| crystal | symmetry | method | E_form [eV per atom] |
|---|---|---|---|
| ordered Mg0.2Cd0.8Cu | P4/m, #83 | r²SCAN | 0.0 |